DFT results

zinc-blende HfC in F-43m was studied in HSE06@PBE, where its calculated band gap equals 1.06 eV.
Within HSE06@PBE, GaInO3 in #12 (at 4 GPa) is found to have a calculated band gap of 3.17 eV. In experiments on GaInO3 (β-Ga2O3 type, C2/m) at ambient pressure, the band gap is 3.3 eV (approximate).
InAlO3 in #194 (+1% uniaxial strain along [0001]) was studied in GW (G0W0 from PBEsol), where its calculated band gap equals 4.08 eV.
ordered Ti0.5Hf0.5O2 in #216 (-0.5% biaxial strain in the (001) plane) was studied in PBEsol+D3(BJ)+SOC, where its calculated band gap equals 4.09 eV. Experiment gives Ti0.5Hf0.5O2 (orthorhombic, Pbcn) an optical gap of 3.42 eV (film, as deposited, indirect allowed transition, XPS Hf:Ti 0.48:0.52, optical absorption).